When the second intermediate in the aqueous cleavage of the Si-N bond of Si(CH3)(OH)2-NHSiH3 (a cluster model of SiCN) by HF with H3O⁺ (3 further explicit waters, etchant at 1 mol/L, its parts already together, associative path; at this point: adduct) is calculated with ωB97M-V/SMD//B3LYP-D4, the Si-N Wiberg bond order (bond to the leaving group) is 0.40, the intrinsic atomic orbital charge on the central Si is 1.82 e, the intrinsic atomic orbital charge on the leaving N is -0.95 e and the Si-F Wiberg bond order (new bond) is 0.52.
We ran ωB97M-V/SMD//B3LYP-D4 on the third transition state in the aqueous cleavage of the Si-N bond of Si(NH2)3-NHSiH3 (a cluster model of silicon nitride) by HO2⁻ (keeping its O-O bond) (3 further explicit waters, etchant at 1 mol/L, associative path; at this point: Si-N breaks and H transfer) and found that its Si-N Wiberg bond order (bond to the leaving group) is 0.24, its intrinsic atomic orbital charge on the central Si is 1.73 e and its intrinsic atomic orbital charge on the leaving N is -0.96 e.
When the eighth transition state in the aqueous cleavage of the Si-N bond of Si(NH2)2(OH)-NHSiH3 (a cluster model of silicon nitride) by water (helped by H3PO4) (3 further explicit waters, etchant at 1 mol/L, associative path; at this point: Si-N breaks) is calculated with ωB97M-V/SMD//B3LYP-D4, the Si-N Wiberg bond order (bond to the leaving group) is 0.19, the intrinsic atomic orbital charge on the central Si is 1.82 e and the intrinsic atomic orbital charge on the leaving N is -0.98 e.
We ran ωB97M-V/SMD//B3LYP-D4 on the fourth intermediate in the aqueous cleavage of the Si-N bond of Si(NH2)2F-NHSiH3 (a cluster model of silicon nitride) by water (6 further explicit waters, in pure water, associative path; at this point: adduct) and found that its Si-N Wiberg bond order (bond to the leaving group) is 0.44, its intrinsic atomic orbital charge on the central Si is 1.81 e, its intrinsic atomic orbital charge on the leaving N is -0.94 e and its Si-O Wiberg bond order (new bond) is 0.76.
We ran ωB97M-V/SMD//B3LYP-D4 on the third transition state in the aqueous cleavage of the Si-N bond of Si(OH)3-N(SiH3)2 (a cluster model of silicon nitride) by HO2⁻ (keeping its O-O bond) (3 further explicit waters, etchant at 1 mol/L, associative path; at this point: Si-N breaks) and found that its Si-N Wiberg bond order (bond to the leaving group) is 0.23, its intrinsic atomic orbital charge on the central Si is 1.85 e and its intrinsic atomic orbital charge on the leaving N is -1.12 e.
We ran ωB97M-V/SMD//B3LYP-D4 on the second intermediate in the aqueous cleavage of the Si-N bond of Si(OSiH3)2(NH2)-NHSiH3 (a cluster model of silicon oxynitride) by OH⁻ (3 further explicit waters, etchant at 1 mol/L, associative path; at this point: adduct) and found that its Si-N Wiberg bond order (bond to the leaving group) is 0.34, its intrinsic atomic orbital charge on the central Si is 1.79 e and its intrinsic atomic orbital charge on the leaving N is -0.96 e.
We ran ωB97M-V/SMD//B3LYP-D4 on the first intermediate in the aqueous cleavage of the Si-N bond of Si(OSiH3)2(OH)-NHSiH3 (a cluster model of silicon oxynitride) by water (3 further explicit waters, in pure water, associative path; at this point: adduct) and found that its Si-N Wiberg bond order (bond to the leaving group) is 0.73, its intrinsic atomic orbital charge on the central Si is 1.82 e and its intrinsic atomic orbital charge on the leaving N is -1.17 e.
When the fifth transition state in the aqueous cleavage of the Si-N bond of Si(NH2)2(OH)-NHSiH3 (a cluster model of silicon nitride) by H2SO4 (3 further explicit waters, etchant at 1 mol/L, its parts already together, associative path; at this point: Si-O forms) is calculated with ωB97M-V/SMD//B3LYP-D4, the Si-N Wiberg bond order (bond to the leaving group) is 0.53, the intrinsic atomic orbital charge on the central Si is 1.79 e, the intrinsic atomic orbital charge on the leaving N is -0.94 e and the Si-O Wiberg bond order (forming bond) is 0.11.
When the second transition state in the aqueous cleavage of the Si-N bond of Si(NH2)(OH)2-NHSiH3 (a cluster model of silicon nitride) by HF2⁻ (3 further explicit waters, etchant at 1 mol/L, associative path; at this point: H transfer) is calculated with ωB97M-V/SMD//B3LYP-D4, the Si-N Wiberg bond order (bond to the leaving group) is 0.54, the intrinsic atomic orbital charge on the central Si is 1.87 e and the intrinsic atomic orbital charge on the leaving N is -1.04 e.
We ran ωB97M-V/SMD//B3LYP-D4 on the first TS of Si-N bond scission by NH$_3$ in aqueous solution (Si(OH)$_3$-NHSiH$_3$ cluster model of silicon nitride) (3 further explicit waters, etchant at 1 mol/L, associative path; at this point: Si-O forms and H transfer) and found that its Si-N Wiberg bond order (bond to the leaving group) is 0.76, its intrinsic atomic orbital charge on the central Si is 1.82 e, its intrinsic atomic orbital charge on the leaving N is -1.19 e and its Si-O Wiberg bond order (forming bond) is 0.39.
When the first transition state along the H$_3$PO$_4$-mediated Si–N hydrolysis pathway of an aqueous Si(NHSiH$_3$)$_2$(NH$_2$)-NH$_2$ cluster representing Si3N4 (3 further explicit waters, etchant at 1 mol/L, associative path; at this point: Si-O forms) is calculated with ωB97M-V/SMD//B3LYP-D4, the Si-N Wiberg bond order (bond to the leaving group) is 0.81, the intrinsic atomic orbital charge on the central Si is 1.73 e, the intrinsic atomic orbital charge on the leaving N is -0.99 e and the Si-O Wiberg bond order (forming bond) is 0.22.
We ran ωB97M-V/SMD//B3LYP-D4 on the first transition state in the aqueous cleavage of the Si-N bond of Si(OH)3-NHSiF3 (a cluster model of silicon nitride) by water (3 further explicit waters, in pure water, associative path; at this point: Si-O forms and 2 H transfers) and found that its Si-N Wiberg bond order (bond to the leaving group) is 0.57, its intrinsic atomic orbital charge on the central Si is 1.84 e, its intrinsic atomic orbital charge on the leaving N is -1.22 e and its Si-O Wiberg bond order (forming bond) is 0.53.
We ran ωB97M-V/SMD//B3LYP-D4 on the fourth intermediate in the aqueous cleavage of the Si-N bond of Si(NH2)2F-NHSiH3 (a cluster model of silicon nitride) by HF2⁻ (2 further explicit waters, etchant at 1 mol/L, associative path; at this point: adduct) and found that its Si-N Wiberg bond order (bond to the leaving group) is 0.44, its intrinsic atomic orbital charge on the central Si is 1.87 e and its intrinsic atomic orbital charge on the leaving N is -0.96 e.
When the third intermediate in the aqueous cleavage of the Si-N bond of Si(NH2)2(OH)-NHSiH3 (a cluster model of silicon nitride) by water (helped by HF) (3 further explicit waters, etchant at 1 mol/L, associative path; at this point: adduct) is calculated with ωB97M-V/SMD//B3LYP-D4, the Si-N Wiberg bond order (bond to the leaving group) is 0.41, the intrinsic atomic orbital charge on the central Si is 1.79 e and the intrinsic atomic orbital charge on the leaving N is -0.94 e.
We ran ωB97M-V/SMD//B3LYP-D4 on the second intermediate in the aqueous cleavage of the Si-N bond of Si(NHSiH3)3-NH2 (a cluster model of silicon nitride) by HF with H3PO4 (3 further explicit waters, etchant at 1 mol/L, its parts already together, associative path; at this point: adduct) and found that its Si-N Wiberg bond order (bond to the leaving group) is 0.42, its intrinsic atomic orbital charge on the central Si is 1.71 e, its intrinsic atomic orbital charge on the leaving N is -0.77 e and its Si-O Wiberg bond order (new bond) is 0.52.
We ran ωB97M-V/SMD//B3LYP-D4 on the second intermediate in the aqueous cleavage of the Si-N bond of SiF3-NHSiH3 (a cluster model of silicon nitride) by water (helped by NH4⁺) (3 further explicit waters, etchant at 1 mol/L, associative path; at this point: adduct) and found that its Si-N Wiberg bond order (bond to the leaving group) is 0.69, its intrinsic atomic orbital charge on the central Si is 1.96 e, its intrinsic atomic orbital charge on the leaving N is -1.17 e and its Si-O Wiberg bond order (new bond) is 0.69.